Relaxed structures from a DFT study of Ga on Si's site near the interface of Si3N4 on the polar faces of GaN

They can include metastable forms and reference structures, such as a clean host or a free molecule. Learned potentials proposed many of the starting structures, and made any amorphous part.

A periodic cell (Ga151H42N292Si99, charge -1), relaxed in HSE06:
584
Lattice="11.0371 11.4701 0 -11.9201 11.4701 0 -0.2932 -0.2245 23.9293" pbc="T T T"
H -4.232 10.296 0.022
H 7.245 10.301 0.022
N -1.758 12.704 0.448
N 9.721 12.702 0.445
N 0.03 6.629 0.54
N -0.411 18.102 0.54
N -2.293 4.405 0.685
N -2.736 15.878 0.683
N 0.763 3.566 0.832
N 2.167 8.858 0.835
N -0.94 9.637 0.788
N -7.174 11.088 0.774
N 4.308 11.088 0.779
N -4.924 13.435 0.814
N 6.555 13.437 0.818
N -8.079 14.185 0.833
N 3.399 14.187 0.841
N 0.322 15.04 0.836
N -5.786 16.451 0.759
N 5.695 16.454 0.768
N 1.726 20.328 0.837
N -1.381 21.107 0.79
N 3.057 5.777 0.882
N -3.172 7.358 0.929
N -6.211 8.08 0.901
N 5.267 8.079 0.897
N -10.233 11.903 0.859
N 1.246 11.904 0.859
N 2.617 17.249 0.885
N -3.613 18.829 0.928
N -4.06 10.402 1.009
N 7.419 10.403 1.009
Ga -2.247 10.973 1.319
Ga 9.232 10.973 1.319
Ga -3.18 13.971 1.254
Ga 8.3 13.97 1.254
Ga 0.404 1.681 1.36
Ga -0.526 4.874 1.414
Ga 4.755 6.261 1.413
Ga 1.781 7.03 1.365
Ga -1.343 7.841 1.35
Ga 0.841 10.184 1.392
Ga -5.389 11.74 1.448
Ga -0.036 13.154 1.361
Ga -6.227 14.643 1.406
Ga 5.251 14.645 1.41
Ga -0.969 16.347 1.415
Ga 4.314 17.733 1.421
Ga 1.34 18.5 1.368
Ga -1.785 19.311 1.352
Ga 0.4 21.653 1.395
Ga 2.584 4.082 1.463
Ga -3.629 5.563 1.461
Ga -7.56 9.339 1.494
Ga 3.918 9.338 1.492
Ga 6.09 11.742 1.45
Ga -8.542 12.372 1.451
Ga 2.936 12.373 1.452
Ga 2.142 15.555 1.468
Ga -4.073 17.033 1.456
Ga -4.477 8.615 1.564
Ga 7.001 8.616 1.56
N 0.354 1.741 3.337
N -0.512 4.831 3.335
N 1.69 7.088 3.35
N -1.374 7.846 3.311
N -2.259 10.938 3.297
N 9.22 10.938 3.298
N -0.087 13.213 3.337
N -3.122 13.976 3.269
N 8.357 13.975 3.272
N -0.953 16.303 3.336
N -1.814 19.316 3.313
N 2.57 3.998 3.404
N -3.602 5.549 3.381
N 4.817 6.315 3.382
N -7.568 9.363 3.413
N 3.91 9.362 3.41
N 0.814 10.122 3.363
N -5.387 11.664 3.4
N 6.093 11.665 3.402
N -8.443 12.416 3.402
N 3.035 12.418 3.403
N -6.266 14.73 3.366
N 5.213 14.732 3.371
N 2.128 15.471 3.409
N -4.044 17.019 3.377
N 4.376 17.787 3.389
N 1.25 18.56 3.353
N 0.373 21.592 3.366
N -4.475 8.612 3.466
N 7.004 8.612 3.463
Ga 0.803 3.509 3.997
Ga -2.267 4.267 3.984
Ga 3.025 5.803 3.974
Ga -0.054 6.6 4.014
Ga -3.127 7.334 4.021
Ga 2.121 8.86 4.019
Ga -0.95 9.646 3.977
Ga -4.022 10.427 4.01
Ga 7.456 10.426 4.009
Ga -10.237 11.921 3.985
Ga 1.241 11.921 3.984
Ga -1.829 12.707 3.993
Ga 9.65 12.706 3.993
Ga -4.907 13.465 3.957
Ga 6.571 13.466 3.958
Ga -8.018 14.202 4.027
Ga 3.46 14.204 4.029
Ga 0.361 14.98 3.999
Ga -2.709 15.737 3.982
Ga -5.817 16.497 4.019
Ga 5.662 16.499 4.024
Ga 2.583 17.276 3.983
Ga -0.493 18.07 4.018
Ga -3.568 18.803 4.017
Ga 1.682 20.33 4.024
Ga -1.39 21.116 3.978
Ga -6.248 8.083 4.062
Ga 5.23 8.081 4.055
Ga -7.133 11.156 4.058
Ga 4.345 11.157 4.053
N -2.265 4.272 5.934
N 3.024 5.798 5.938
N -0.954 9.644 5.932
N -4.912 13.453 5.927
N 6.565 13.454 5.93
N -2.705 15.741 5.932
N 2.581 17.273 5.947
N -1.393 21.114 5.936
N -1.388 1.22 5.956
N 0.808 3.508 5.951
N -0.07 6.578 5.957
N -3.137 7.341 5.96
N -6.251 8.093 5.994
N 5.229 8.089 5.985
N -9.347 8.871 5.97
N 2.13 8.87 5.965
N -4.025 10.411 5.958
N 7.454 10.411 5.959
N -7.134 11.156 5.998
N 4.344 11.156 5.993
N -10.233 11.925 5.958
N 1.246 11.925 5.955
N -1.828 12.69 5.952
N -8.017 14.208 5.975
N 3.461 14.211 5.977
N 0.367 14.979 5.952
N -5.804 16.497 5.959
N 5.674 16.5 5.964
N -0.507 18.05 5.962
N -3.576 18.81 5.956
Ga 0.379 1.729 6.622
Ga -2.718 2.49 6.588
Ga 2.578 4.019 6.597
Ga -0.501 4.785 6.592
Ga -3.595 5.551 6.569
Ga 4.784 6.294 6.595
Ga 1.711 7.075 6.582
Ga -1.376 7.877 6.604
Ga -4.474 8.625 6.585
Ga 7.004 8.62 6.576
Ga -7.583 9.368 6.616
Ga 3.897 9.367 6.602
Ga -10.67 10.147 6.618
Ga 0.805 10.147 6.616
Ga -2.264 10.909 6.615
Ga 9.215 10.908 6.612
Ga -5.358 11.675 6.605
Ga 6.117 11.676 6.599
Ga -8.473 12.431 6.621
Ga 3.005 12.432 6.617
Ga -0.064 13.199 6.622
Ga -3.157 13.958 6.589
Ga -6.245 14.708 6.593
Ga 5.231 14.711 6.595
Ga 2.135 15.491 6.601
Ga -0.941 16.255 6.593
Ga -4.036 17.018 6.565
Ga 4.342 17.767 6.604
Ga 1.272 18.552 6.596
Ga -1.817 19.344 6.602
N -2.724 2.493 8.539
N -0.491 4.784 8.541
N -3.601 5.562 8.505
N -6.691 6.285 8.549
N 4.788 6.28 8.539
N 1.713 7.068 8.516
N -1.372 7.902 8.55
N -4.481 8.627 8.526
N 6.998 8.623 8.517
N 3.899 9.35 8.535
N -3.161 13.961 8.538
N -6.252 14.7 8.541
N 5.224 14.704 8.545
N -0.929 16.258 8.541
N -4.041 17.03 8.499
N 1.276 18.554 8.536
N -1.812 19.37 8.549
N 0.385 1.724 8.591
N 2.577 4.01 8.553
N -7.586 9.352 8.552
N -10.664 10.141 8.586
N 0.812 10.14 8.579
N -2.268 10.907 8.566
N 9.212 10.905 8.572
N -5.371 11.66 8.561
N 6.105 11.66 8.56
N -8.475 12.43 8.573
N 3.008 12.431 8.568
N -0.056 13.195 8.588
N 2.136 15.485 8.556
Ga -2.276 4.296 9.132
Ga -0.058 6.598 9.136
Ga -3.144 7.353 9.127
Ga -6.243 8.079 9.147
Ga 5.234 8.074 9.136
Ga -2.715 15.763 9.131
Ga -0.496 18.066 9.141
Ga -3.586 18.818 9.121
Ga -1.395 1.224 9.195
Ga 0.833 3.51 9.239
Ga -5.352 5.013 9.164
Ga 3.013 5.791 9.195
Ga 2.136 8.842 9.186
Ga -9.344 8.855 9.223
Ga -4.031 10.399 9.212
Ga 7.44 10.392 9.191
Ga -7.156 11.138 9.182
Ga 4.316 11.132 9.175
Ga -1.835 12.688 9.21
Ga -4.925 13.443 9.197
Ga 6.547 13.444 9.192
Ga -8.022 14.213 9.217
Ga 3.453 14.214 9.218
Ga 0.39 14.979 9.242
Ga -5.792 16.479 9.157
Ga 2.572 17.265 9.204
Ga -0.942 9.683 9.298
Ga -10.216 11.906 9.274
Ga 1.264 11.907 9.267
Ga -1.375 21.144 9.284
N -3.134 7.37 11.041
N -2.721 15.806 11.05
N -3.575 18.842 11.033
N -1.422 1.239 11.135
N -2.284 4.332 11.056
N -5.338 4.976 11.114
N 3.008 5.787 11.139
N -0.067 6.625 11.054
N -6.232 8.038 11.081
N 5.251 8.032 11.068
N 2.158 8.791 11.115
N -7.2 11.088 11.111
N 4.276 11.075 11.11
N -1.853 12.705 11.139
N -5.776 16.442 11.104
N 2.564 17.266 11.149
N -0.5 18.101 11.058
N 0.827 3.523 11.234
N -9.333 8.828 11.179
N -4.049 10.392 11.169
N 7.424 10.388 11.161
N -10.215 11.888 11.243
N 1.277 11.887 11.229
N -4.925 13.426 11.161
N 6.546 13.424 11.159
N -8.024 14.217 11.168
N 3.451 14.217 11.172
N 0.388 14.996 11.232
N -0.937 9.743 11.311
N -1.37 21.207 11.314
Ga -2.712 2.558 11.703
Ga -0.521 4.861 11.652
Ga -3.608 5.62 11.721
Ga -6.681 6.245 11.713
Ga 4.801 6.238 11.704
Ga -1.385 7.904 11.732
Ga -4.477 8.589 11.706
Ga 6.996 8.576 11.704
Ga -7.544 9.28 11.749
Ga 3.918 9.259 11.739
Ga -5.442 11.623 11.743
Ga 6.025 11.618 11.722
Ga -3.139 14.024 11.712
Ga -0.961 16.331 11.655
Ga -4.047 17.085 11.713
Ga -1.83 19.36 11.733
Ga 0.352 1.705 11.84
Ga 1.672 7.038 11.801
Ga -0.086 13.168 11.838
Ga -6.253 14.674 11.778
Ga 5.217 14.678 11.78
Ga 1.234 18.517 11.819
Ga 2.609 4.041 11.922
Ga 0.941 10.072 11.942
Ga 9.123 10.995 11.861
Ga -8.443 12.421 11.862
Ga 3.037 12.412 11.857
Ga 2.16 15.514 11.928
Ga -10.551 10.101 12.002
Ga -2.368 11.021 11.988
H 0.214 1.513 13.386
H -8.293 12.558 13.436
H 3.289 12.587 13.442
H -0.176 12.989 13.385
N -2.543 2.945 13.555
N -0.686 5.186 13.587
N -3.39 5.771 13.637
N -6.464 6.086 13.609
N 5.035 6.065 13.598
N -1.474 7.81 13.633
N -4.494 8.264 13.595
N 6.991 8.27 13.594
N -5.871 11.464 13.567
N 5.653 11.479 13.557
N -2.964 14.43 13.554
N -1.129 16.68 13.58
N -3.834 17.249 13.624
N -1.921 19.293 13.631
N 1.406 7.083 13.734
N 4.098 8.624 13.717
N -7.418 8.67 13.742
N 1.699 9.756 13.736
N 0.959 18.6 13.741
N 2.952 4.265 13.8
N 2.504 15.74 13.808
N -2.956 11.518 13.85
N 8.573 11.467 13.944
N -6.347 14.582 13.877
N 5.124 14.591 13.877
H -0.018 4.524 14.006
N -9.914 9.811 13.96
H -0.468 16.014 14.015
Si -2.325 4.565 14.081
H -7.202 9.608 14.113
H 4.285 9.564 14.094
H -5.375 14.832 14.092
H 6.095 14.838 14.096
Si -2.769 16.045 14.079
Si -3.513 18.884 14.147
Si -3.072 7.413 14.151
Si -5.981 7.597 14.196
Si 5.514 7.575 14.19
Si -0.212 6.821 14.262
Si -0.661 18.304 14.262
Si 2.405 8.317 14.419
Si -7.363 16.093 14.359
Si 4.104 16.106 14.368
H 0.457 2.65 14.466
H 9.31 10.97 14.49
H 0.002 14.145 14.48
Si 1.945 19.807 14.48
Si -4.493 11.183 14.57
Si 6.947 11.18 14.627
Si -6.278 12.795 14.612
Si 5.141 12.799 14.594
Si -3.061 13.121 14.652
Si 8.388 13.182 14.721
Ga 0.979 10.614 15.107
N 0.089 14.919 15.142
N 0.556 3.394 15.16
Si 2.178 3.908 15.271
H -1.74 10.439 15.281
Si -10.577 10.597 15.255
N -4.652 12.84 15.293
N 6.807 12.841 15.292
Si 1.723 15.378 15.279
N -10.395 12.273 15.516
N 1.008 12.404 15.589
N -2.27 4.321 15.748
N -2.722 15.83 15.747
N -1.242 22.116 15.68
N -0.878 10.656 15.764
N -1.377 1.834 15.91
N -5.776 7.642 15.907
N 5.693 7.636 15.905
N -2.995 7.878 15.856
N -4.883 10.18 15.905
N 6.576 10.17 15.929
N -7.259 11.943 15.919
N 4.191 11.938 15.914
N -1.839 13.321 15.909
N -8.556 14.212 15.856
N 2.922 14.217 15.866
N -3.453 19.329 15.856
N -0.388 6.784 16.016
N -0.831 18.258 16.015
N 2.799 8.074 16.139
N -7.218 16.295 16.091
N 4.262 16.3 16.099
Si -0.862 3.457 16.174
N -8.666 8.042 16.17
Si -1.33 14.942 16.163
Si -0.096 0.803 16.281
Si -0.556 12.316 16.323
Si -8.893 12.648 16.284
Si 2.533 12.666 16.316
H -2.861 16.627 16.349
H -2.424 5.113 16.357
N 1.949 5.253 16.403
Si -4.439 8.602 16.428
Si 7.031 8.584 16.436
N 1.507 16.724 16.415
Si -1.664 7.589 16.905
Si -7.093 7.928 16.899
Si 4.362 7.933 16.88
N -10.184 10.026 16.895
Si -6.191 10.867 16.902
Si 5.255 10.863 16.917
Si -2.114 19.055 16.896
N 1.313 10.1 17.004
Si -7.386 14.807 16.987
Si 4.089 14.808 16.994
H -5.506 13.519 17.059
H 5.965 13.514 17.066
Si 3.444 5.39 17.201
Si 0.495 5.752 17.156
Si 3.003 16.863 17.21
Si 0.046 17.216 17.155
Si -0.797 21.667 17.299
Si -0.309 10.211 17.366
N -7.222 9.577 17.52
N 4.253 9.566 17.537
N -0.41 4.213 17.614
Si -8.956 9.165 17.593
Si 2.511 9.176 17.613
N -0.864 15.681 17.613
N -6.227 13.824 17.72
N 5.248 13.824 17.726
H -4.663 6.051 17.842
H -5.114 17.529 17.846
N -9.33 12.827 17.93
N -1.613 20.385 17.937
N -0.141 0.314 18.004
N -1.164 8.918 17.95
N -0.591 11.805 18.039
N 2.182 12.831 17.976
N -2.074 6.436 18.093
N 4.048 6.703 18.092
N -4.391 8.771 18.148
N -2.521 17.909 18.091
N 3.625 18.171 18.103
N 3.501 4.003 18.208
N 7.09 8.766 18.152
N -5.067 11.588 18.173
N 6.401 11.587 18.173
N 3.065 15.48 18.221
H -9.878 12.087 18.34
H 1.633 12.086 18.373
N 0.609 6.744 18.593
N 0.16 18.215 18.589
H -3.166 13.611 18.654
H 8.3 13.615 18.68
Si -3.545 5.995 18.797
Si -3.991 17.467 18.796
Si -4.106 10.361 18.878
Si 7.367 10.359 18.873
Si -9.246 14.199 18.94
Si 2.238 14.212 18.963
N -1.826 2.209 19.122
Si -1.413 3.891 19.051
Si -6.007 12.744 19.145
N -2.282 13.682 19.149
Si -1.86 15.36 19.052
Si 5.468 12.745 19.152
N -3.12 4.43 19.342
N -9.364 8.846 19.33
N -3.566 15.902 19.337
Si -1.111 0.684 19.418
Si -0.906 6.515 19.378
N 2.135 8.828 19.363
Si -1.561 12.159 19.439
Si -1.354 17.985 19.374
N -2.502 10.669 19.516
N 8.977 10.673 19.497
Si -1.371 9.295 19.648
Si -1.811 20.768 19.634
Si -4.975 8.126 19.711
Si 6.503 8.124 19.713
Si 4.274 6.279 19.813
Si 3.835 17.749 19.822
Si 1.61 7.261 19.945
Si 1.162 18.736 19.933
N 1.298 3.029 19.966
N -6.937 11.406 19.952
N 4.541 11.411 19.961
N 0.854 14.505 19.977
N -0.546 4.978 20.079
N -8.112 13.767 20.13
N -0.993 16.451 20.079
N -3.979 6.862 20.246
N 3.361 13.778 20.162
N -6.493 16.375 20.175
N 4.988 16.377 20.187
N -4.42 18.332 20.249
N 2.566 5.853 20.275
N -1.579 7.77 20.326
N -6.58 7.926 20.268
N 4.899 7.923 20.268
N -4.839 9.753 20.314
N 6.641 9.753 20.314
N 2.123 17.334 20.273
N -2.023 19.246 20.318
Si -4.367 4.05 20.437
N -5.524 13.951 20.36
N 5.957 13.953 20.365
Si -4.81 15.516 20.433
N -9.777 11.788 20.505
N 1.703 11.784 20.525
Si 1.128 4.656 20.612
N -0.02 9.887 20.589
Si -9.755 10.062 20.57
Si 1.728 10.056 20.582
Si 0.679 16.131 20.615
N -0.464 21.36 20.582
Si -6.692 9.741 20.796
Si 4.786 9.74 20.801
Si -8.143 12.202 20.798
Si 3.335 12.206 20.81
Si -7.024 14.836 20.753
Si 4.46 14.838 20.771
N -0.485 0.934 21.138
Si 1.135 1.6 21.05
H -0.374 10.704 21.1
Si 0.694 13.07 21.06
H -0.821 22.172 21.099
N -0.927 12.404 21.152
Si -2.788 7.369 21.47
H 0.157 8.218 21.505
Si -3.228 18.844 21.467
N 0.254 18.834 21.55
H -0.293 19.692 21.497
N 0.698 7.357 21.557
N -8.334 9.886 21.664
N 3.15 9.886 21.678
Si -4.214 10.09 21.912
Si 7.266 10.091 21.911
N -4.112 4.302 22.177
N -3.547 11.746 22.159
N 7.933 11.748 22.151
N -4.554 15.77 22.172
N 0.773 4.826 22.322
N -3.281 8.738 22.323
N 8.203 8.742 22.322
N 0.331 16.302 22.325
N -1.935 6.023 22.364
N -5.945 10.147 22.398
N 5.539 10.148 22.401
N -7.398 15.1 22.414
N 4.087 15.105 22.429
N -2.376 17.498 22.363
Si -1.668 1.255 22.503
N 1.678 2.3 22.536
N -1.356 3.029 22.526
H -4.349 12.286 22.498
H 7.13 12.29 22.484
N -7.844 12.405 22.474
N 3.64 12.408 22.486
Si -2.11 12.727 22.511
N 1.238 13.775 22.544
N -1.796 14.503 22.529
H -5.983 6.12 22.572
H 5.49 6.115 22.562
Si -0.169 6.23 22.643
Si -0.611 17.707 22.643
Si -2.507 4.393 22.839
Si -2.949 15.866 22.837
Si -6.131 16.188 22.937
Si 5.352 16.192 22.947
Si 0.381 3.349 23.04
Si -7.422 10.826 22.952
Si 4.061 10.827 22.958
Si -8.49 13.873 23.041
Si 2.99 13.876 23.048
Si -0.06 14.824 23.044
H 1.929 8.635 23.744
H -1.303 9.396 23.699
H 1.488 20.105 23.747
H -1.744 20.866 23.701
H -3.517 7.291 23.85
H -6.463 7.908 23.813
H 5.015 7.909 23.809
H -3.955 18.762 23.848
